At the PET-MAD-S 1.6+D3(BJ) (machine-learned potential) level, Al3InGaAs5 [Pm] shows a G_Hill of 36.43 GPa, an E_VRH of 92.40 GPa, an ω_max(Γ) of the simulation cell of 388.0 cm⁻¹ and a ΔH_mix relative to In4GaAs5 (R3m) and Al4GaAs5 (R3m) of 6.650 meV atom⁻¹.